With DFT (r2SCAN), we obtain for amorphous Hf62La28Al10 oxide (remark: a learned potential made the glass) a static dielectric constant ε_0 of 20.7. Calculations on amorphous Si26.8B3.4Al2.4Ti1.7O65.7 with DFT (r2SCAN) (remark: a learned potential made the glass) yield a static dielectric constant ε_0 of 4.38. With DFT (r2SCAN), we obtain for amorphous Ca17.6Si16.7Al9.7O37.6N18.5 (remark: a learned potential made the glass) a static dielectric constant ε_0 of 10.8. With DFT (r2SCAN), we obtain for amorphous SiN0.515 (mass density 2.338 g cm⁻³) (remark: a learned potential made the glass) a static dielectric constant ε_0 of 12.5.